Computed values

Calculations on interstitial H in amorphous In-Ga-Zn oxide (In:Ga:Zn = 1:1:4) (156-atom sample no. 2) with r2SCAN + transition-state theory (remark: a learned potential made the glass; the activation energy is too high, to judge by measurements) yield a log₁₀ D_q (cm² s⁻¹), q = +1, at 100 °C of -16.2, a log₁₀ D_q (cm² s⁻¹), q = +1, at 200 °C of -13.1, a log₁₀ D_q (cm² s⁻¹), q = +1, at 300 °C of -11.0 and a log₁₀ D_q (cm² s⁻¹), q = +1, at 400 °C of -9.6.
With r2SCAN+rVV10, we obtain for one O atom on free-standing graphene with a six-atom hole (one ring) whose 6 rim atoms are replaced by O (at the transition state for passing through) (remark: the top is that of leaving the landing site, not of the opening itself; changing places with one of the sheet's atoms may be far easier; within the noise) a largest harmonic wavenumber from the guest-only partial Hessian (sheet frozen) of 37 cm-1, a harmonic wavenumber of the guest with the sheet held still (2nd highest mode, negative if imaginary) of -45 cm-1 and a frozen-sheet harmonic wavenumber, 3rd highest guest mode, signed (negative for imaginary) of -75 cm-1.
With DFT-HSE06, we obtain for Mo incorporated on the Si sublattice (Mo_{Si}) in beta-SiC (3C polytype, charge +1, spin 1/2, about D2d symmetry, nucleus: Si with 4 C at 1.87 to 1.90 Å, 3.13 Å from the atom with the most spin, mean of 8 alike) a local spin population from Voronoi analysis of 0.015 electrons, a s-orbital spin population in the atom's PAW sphere of 0.004 electrons, a site-projected net spin of p character (PAW sphere) of 0.008 electrons and an integrated d spin density inside the atomic PAW sphere of 0.001 electrons.
Calculations on gaseous GaMe3(thf) (name: trimethyl(tetrahydrofuran)gallium) with binary-encounter-Bethe (BEB) theory on G0W0 levels//ωB97X-D3(BJ) (remark: not checked against measurements) yield an electron-impact ionization rate constant (Maxwellian EEDF, T_e = 2 eV) of 6.4e-16 m³/s, an electron-impact ionization rate constant (Maxwellian EEDF, T_e = 3 eV) of 5.1e-15 m³/s, an electron-impact ionization rate constant (Maxwellian EEDF, T_e = 5 eV) of 3.3e-14 m³/s and an electron-impact ionization rate constant (Maxwellian EEDF, T_e = 10 eV) of 1.8e-13 m³/s.
With DFT-r2SCAN, we obtain for an O atom (bonded to 2 In and 2 Zn at 1.99 to 2.43 Å) in indium zinc oxide (amorphous, 1 In per 3 Zn) (defect-free, quenched sample 5) (remark: such values missed their lab check; a learned potential made the glass) a C_Q(¹⁷O) of -1.96 MHz and an asymmetry parameter η of the electric field gradient tensor of 0.58.
With collision-limit rate theory on PBE0-D3(BJ)//ωB97X-D3(BJ), we obtain for the gas-phase conversion of InCl2F to InClF2 via protonolysis by HF with release of HCl (remark: the same calculation in ωB97M-V missed its lab check on rates; no saddle was found, and the real rate may be far lower) a log10 k_∞ at 100 °C (upper limit, k_∞ in cm³ molecule⁻¹ s⁻¹) of -17.7, a log10 k_∞ at 200 °C (upper limit, k_∞ in cm³ molecule⁻¹ s⁻¹) of -15.9, a log10 k_∞ at 300 °C (upper limit, k_∞ in cm³ molecule⁻¹ s⁻¹) of -14.6 and a log10 k_∞ at 400 °C (upper limit, k_∞ in cm³ molecule⁻¹ s⁻¹) of -13.8.
Calculations on an O atom (bonded to 2 Ga and 1 Zn; 3.37 Å from the defect) at an O vacancy (charge 0; the missing O was bonded to 1 Ga and 3 Zn; nearest metals Zn at 1.7 Å, Zn at 1.8 Å, Zn at 1.9 Å, Ga at 3.0 Å and Zn at 3.2 Å) in gallium zinc oxide (amorphous, 1 Ga per 2 Zn) with DFT-r2SCAN (remark: such values missed their lab check; a learned potential made the glass; includes a lasting rearrangement of the glass) yield a C_Q(¹⁷O) of 4.66 MHz and an asymmetry parameter η of the electric field gradient tensor of 0.77.
With HISS, we obtain for an O vacancy near the interface of HfO2 on Ge(001) (0.4 Å into the amorphous HfO2 from interface 1, the upper (001) face of Ge against HfO2, at a site bonded to 2 Ge + 1 Hf, Fermi level at the VBM of Ge, against O2 molecules) (remark: one site in one model; a nearby site is lower; a lower state of another sort isn't counted; includes a wider rearrangement of the stack; a lower structure may be missing; a broken-symmetry spin state; not checked against measurements) a defect formation energy in charge state +2 of 3.33 eV.
With ωB97X-D3(BJ), we obtain for the gas-phase conversion of SiH(CH3)(NH2)2 to SiH(NH2)3 via protonolysis by NH3 with release of CH4 a length of the first reactant's silicon–carbon bond undergoing reaction of 1.87 angstrom, a Mayer bond order of the reacting Si-C bond in the first reactant of 1.10, a q(Si) (Hirshfeld, reactant 1) of 0.41 e, a length of the reacting H–N bond in the second reactant of 1.01 angstrom and a MBO of the reacting H–N bond in reactant 2 of 1.00.
With optB86b-vdW, we obtain for a bilayer of PtSSe (Se-Pt-S from the bottom) on H-MoTe2 midway between AbA BaC and AbA CbA stacking (sites lettered from the bottom, anions in capitals, strained to a common lattice) (remark: not checked against measurements; sensitive to the choice of valence shells) a stacking energy relative to AbA BaC of 27.43 meV per unit cell and an interlayer spacing d (between the facing atomic planes) of 3.391 angstrom.
Calculations on C incorporated on the Zn sublattice (C_{Zn}) in zinc blende ZnS with DFT-HSE06 (remark: a charge may not be stable) yield a lower limit of the stable charge states of -2 e.
With DFT-r2SCAN, we obtain for a Ga atom (bonded to 4 O; 2.45 Å from the defect) at interstitial H (charge +1; as a hydroxyl; nearest metals Ga at 2.5 Å, Ga at 2.5 Å, In at 2.8 Å, In at 2.8 Å and Ga at 3.2 Å) in InGaZnO4 in the amorphous state (remark: such values missed their lab check; a learned potential made the glass; includes a lasting rearrangement of the glass) a ⁷¹Ga quadrupole coupling constant (C_Q) of -25.0 MHz and an asymmetry parameter η of the electric field gradient tensor of 0.83.
With PBEsol on HSE06 geometries, we obtain for Cr incorporated on the Hf sublattice (Cr_{Hf}) in hafnium zirconium oxide HfZrO4 (Pc) (polar orthorhombic phase, Hf and Zr in alternate (001) planes, charge -2, spin 2, about C1 symmetry, nucleus: O with 1 Hf at 2.04 Å and 2 Zr at 2.04 to 2.14 Å, 2.66 Å from the atom with the most spin) a ¹⁷O Fermi contact term of -6.09 MHz, a ¹⁷O anisotropic hfi parameter (A∥ − a)/2 of -0.71 MHz, an oxygen-17 quadrupole coupling constant (QCC) of 0.86 MHz and a local spin population from Voronoi analysis of 0.030 electrons.
With HSE06 on r2SCAN geometries, we obtain for an O atom (bonded to 3 Ga at 1.82 to 2.18 Å) in Ga2O3 in the amorphous state (defect-free, quenched sample 7) (remark: such values missed their lab check; a learned potential made the glass; the sign means little, as η is near 1) a C_Q(¹⁷O) of 5.28 MHz.
Calculations on the O-H pair (O_{i}–H_{i}) in monoclinic HfO2 (net spin 1 μB at charge -2 and 0 μB at charge -3, in a metastable form at charge -2) with DFT-HSE06 (remark: one charge is never the lowest (negative U); the pair isn't bound at some charges; such values missed their lab check) yield an E(q = -2, R_eq of q = -3) − E(q = -2, R_eq of q = -2) of 1.54 eV, a Huang-Rhys parameter for charge state -2, from the relaxed geometry of charge state -3 of 39, an effective phonon frequency ħΩ for charge state -2 in the -2/-3 configuration coordinate diagram of 35 meV, an E(q = -3, R_eq of q = -2) − E(q = -3, R_eq of q = -3) of 2.06 eV, a Huang-Rhys parameter for charge state -3, from the relaxed geometry of charge state -2 of 48 and an effective phonon frequency ħΩ for charge state -3 in the -2/-3 configuration coordinate diagram of 40 meV.
With PW6B95-D3(BJ)//ωB97X-D3(BJ), we obtain for the gas-phase conversion of SiHI2OCH3 to SiI2(OCH3)2 via protonolysis by CH3OH with release of H2 (remark: the same calculation in ωB97M-V missed its lab check on activation energies) an activation enthalpy ΔH‡ at 298 K for the singlet pathway from isolated reactants of 105.6 kJ/mol.
With PBEsol + non-self-consistent spin-orbit coupling on rescaled r2SCAN geometries, we obtain for a suspended (100)-oriented film, 0.92 nm in thickness, of molybdenum silicide Mo3Si (Pm-3n) (7 atomic layers, both faces Mo/Si-terminated, 300 K, current along the less conductive in-plane <100> axis) (remark: not checked against measurements) a conductance per unit width in the ballistic limit of 8.37 G₀/nm, a Sharvin conductance per unit cross section G_Sh/A of 0.712 ×10¹⁵ S/m², a ballistic conductance per unit area relative to bulk of 0.885 and a ratio of electrical conductivity to that of the bulk for a common constant relaxation time of 0.567.
With PBE0-D3(BJ)//ωB97X-D3(BJ), we obtain for gas-phase ligand exchange between RhH2F4 and AlH3 to form RhH3F3 and AlH2F (remark: not checked against measurements; a species has a lower, rearranged form; a species is a high-lying quartet, not what would really form) a Δ_rH(298 K) of -313.8 kJ/mol.
Calculations on a Zn atom (bonded to 4 O; 3.45 Å from the defect) at an O vacancy (charge +2; the missing O was bonded to 4 Zn; nearest metals Zn at 1.9 Å, Zn at 1.9 Å, Zn at 2.1 Å, Zn at 2.3 Å and Zn at 3.4 Å) in amorphous In-Zn oxide (In:Zn = 1:5) with HSE06 on r2SCAN geometries (remark: such values missed their lab check; a learned potential made the glass; includes a lasting rearrangement of the glass) yield a ⁶⁷Zn C_Q of -24.8 MHz.
Calculations on an In atom (bonded to 5 O at 2.06 to 2.30 Å) in indium zinc oxide (amorphous, 2 In per 1 Zn) (defect-free, quenched sample 8) with DFT-r2SCAN (remark: such values missed their lab check, which had only other elements; a learned potential made the glass) yield a ¹¹⁵In quadrupolar coupling constant C_Q of -131 MHz and an asymmetry parameter η of the electric field gradient tensor of 0.64.
With DFT-HSE06, we obtain for the Si-Mg pair (Si_{C}–Mg_{C}) in cubic diamond (C) (charge -1, spin 1/2, about Cs symmetry, nucleus: Si with 4 C at 1.83 to 1.94 Å and 1 Mg at 2.22 Å, part of the defect, 1.94 Å from the atom with the most spin) (remark: the isotropic part lacks core polarization) a ²⁹Si principal hyperfine coupling constant (smallest in magnitude) of 1.66 MHz, a middle principal silicon-29 HFC value by magnitude of 2.59 MHz and a ²⁹Si A-tensor eigenvalue of greatest magnitude of -7.99 MHz.
With r2SCAN on HSE06 geometries, we obtain for Na incorporated on the Al sublattice (Na_{Al}) in alpha-Al2O3 (R-3c) (charge +1, spin 3/2, about C3 symmetry) (remark: the ground state is unsure) a combined contribution of all aluminum atoms to the net spin magnetisation of -0.04 electrons, a combined contribution of all sodium atoms to the net spin magnetisation of 0.04 electrons and a combined contribution of all oxygen atoms to the net spin magnetisation of 3.00 electrons.
Calculations on the etch step Cl2(g) → Cl (on 1 O) + Cl (on 1 W) (Cl2 breaking its Cl-Cl bond) on adsorbate-free m-WO3(001) (1.08 nm² cell) with rev-vdW-DF2//r2SCAN+rVV10 (remark: not checked against measurements) yield a ΔE‡ relative to the adsorbed state of 1.28 eV, a transition-state energy relative to the separated reactants of 0.88 eV, an energy barrier for the back reaction of 0.35 eV and an overall activation barrier (maximum energy increase from any state to a subsequent one) of 1.28 eV.
Calculations on an O atom (bonded to 2 Ga and 1 Zn at 1.84 to 1.91 Å) in a-InGaZnO (In:Ga:Zn = 1:3:6) (defect-free, quenched sample 8) with DFT-r2SCAN (remark: such values missed their lab check; a learned potential made the glass) yield a C_Q(¹⁷O) of 5.72 MHz and an asymmetry parameter η of the electric field gradient tensor of 0.08.
Calculations on interstitial Ga (Ga_{i}) in Ti3SiC2 (P6_3/mmc) with PBEsol on r2SCAN geometries (remark: not checked against measurements; it pushes an atom of Si off its site) yield a solution energy of Ga relative to bulk Ga of 1.10 eV.
Calculations on a Ge dangling bond backed by two Si and one Ge near the interface of SiO2 on relaxed Si0.5Ge0.5(001) (1.4 Å into the Si0.5Ge0.5 from interface 1, total charge 0, reaction: Ge• + HF → Ge-F + H) with DFT-r2SCAN (remark: one path at one site in one model; not checked against measurements) yield a reaction energy ΔE_r with non-interacting reactants and non-interacting products of 1.29 eV.
With rev-vdW-DF2//r2SCAN+rVV10, we obtain for the etch step (*O)SiF3 + HF(g) + NH3(g) → *OH + NH3(g) + SiF4(g) (HF breaking the last Si-O back bond, with NH3 as the proton's relay; once the site has reacted with 1 HF) on amorphous SiO2 surface with an OH density of 4.1 nm⁻² (at a site where one Si atom starts bonded to F at 1.56, F at 1.57, F at 1.57, O at 1.59 Å, 1.45 nm² cell) (remark: r2SCAN+rVV10 missed its lab check on barriers; a barrierless path may exist; a higher saddle may lie on the way; one patch of a glass that a learned potential made; one site of one small amorphous model; the saddle covers only a later part of the step; the surface is metastable, as it has a lower form) a ΔE‡ relative to the adsorbed state of 0.60 eV and a transition-state energy relative to the separated reactants of -1.04 eV.
Calculations on SiH4* decomposition to SiH3* and H* on the (110) face of molybdenum carrying 1.7 acetylacetonate groups per square nanometer (1.75 nm² cell, acac: acetylacetonate) with RPBE//rev-vdW-DF2 (remark: the search may have missed a lower arrangement of the layer; no saddle, as the path falls straight to the products; the top lies below the separated reactants or products) yield a top of the proposed energy profile, with the gas-phase reactant as the zero of energy of -1.55 eV.
With PBEsol ΔSCF on r2SCAN+rVV10 geometries, we obtain for a surface As atom (bonded to H and 3 In; 0.4 Å below the adsorbate-free surface's top heavy atom) beside the adsorbed product of the step NH3 → NH2* + H* (NH3 dissociates at a bond to H) on clean InAs(110) (coverage 0.64 per nm²) (remark: its lab check passed, but had no case like this; its calibration, in a metal, may not carry over; the product may have lower forms) a BE(As 3d5/2) relative to E_vac of the surface prior to adsorption (single-line experimental calibration) of 45.96 eV.
Calculations on the Si-Hf pair (Si_{Al}–Hf_{Al}) in 2H-AlN (charge +1, spin 1/2, about C1 symmetry, nucleus: Si with 4 N at 1.73 to 1.78 Å, part of the defect, 3.25 Å from the atom with the most spin) with PBEsol on HSE06 geometries (remark: sensitive to the k-mesh) yield a local spin population from Voronoi analysis of 0.020 electrons.
Calculations on an additional C atom in a-Ru80P20 (in one cell, at the highest saddle of the easiest endless path, with nearby atoms Ru 1.87, Ru 1.91, Ru 2.09, Ru 2.16, Ru 2.26, Ru 2.36 Å away) with DFT-r2SCAN (remark: a learned potential made the glass) yield a lowest (imaginary) vibrational frequency of C in the frozen host, of three modes of 198 cm-1, a median of the three carbon vibration frequencies in the frozen-host approximation of 400 cm-1 and a carbon vibrational wavenumber in the fixed host (highest of three modes) of 877 cm-1.
Calculations on an O atom (bonded to 1 In and 2 Zn; 1.69 Å from the defect) at interstitial H (charge +1; as a hydroxyl; nearest metals Zn at 2.5 Å, Zn at 2.5 Å, In at 2.6 Å, Zn at 2.9 Å and Zn at 2.9 Å) in indium zinc oxide (amorphous, 1 In per 1 Zn) with HSE06 on r2SCAN geometries (remark: such values missed their lab check; a learned potential made the glass) yield a C_Q(¹⁷O) of 3.26 MHz.